Crystal & Space group & Functional & Remark & Formation energy [eV per atom] \\
\hline
N$_{2}$SeZr$_{2}$ & P6$_{3}$/mmc & DFT (LDA) & doubtful: it includes the strain energy of another functional's geometry & -1.99 \\
Co$_{3}$SnTa$_{2}$ & P6$_{3}$/mmc & r2SCAN+rVV10 & - & 0.00 \\